DFT results

cubic zinc selenide, Cr atom occupying a Zn lattice site | DD-RSH-CAM | nearest-neighbor Cr-Se distance (charge state +1) 2.43 Å | displacement of Cr from the lattice site in charge state +1 0.09 Å